First-principles data

RPBE predicts that the Si vacancy on Si/Ti-terminated C54 TiSi2(100) (bulk-truncated slab, axes labelled by length, a shortest, c longest) (remark: the same calculation in r2SCAN missed its lab check on pure metals' adatoms; its lowest form is Si vacancy plus Si on Ti's site plus Ti on Si's site; a lower path may exist; may depend on the cell's size; may not be converged with the cell's size; this ideal face wouldn't be stable in equilibrium) has a migration barrier (along [0-11]) of 1.26 eV, a migration barrier counted from the lowest metastable state on its path (along [0-11]) of 0.68 eV and a saddle-point energy relative to the unreconstructed defect (along [0-11]) of 0.86 eV.